a collision-limit estimate on PBE0-D3(BJ) run on gas-phase reaction Al(NHMe)3 → Al(NHMe)2 + NHMe (remark: not checked against measurements) finished: common logarithm of an upper bound on the high-pressure-limit rate constant in s⁻¹ at 200 °C = -23.4, common logarithm of an upper bound on the high-pressure-limit rate constant in s⁻¹ at 300 °C = -15.9, common logarithm of an upper bound on the high-pressure-limit rate constant in s⁻¹ at 400 °C = -10.7